Calculated properties

With GGA-PBEsol, we obtain for Nb2WMo [C2/m] a lowest optical-branch frequency at the BZ center (negative for an imaginary mode) of 153.0 1/cm, a λ_e-ph of 0.289 and an electronic MFP λ_e (T = 300 K) of 15.21 nm.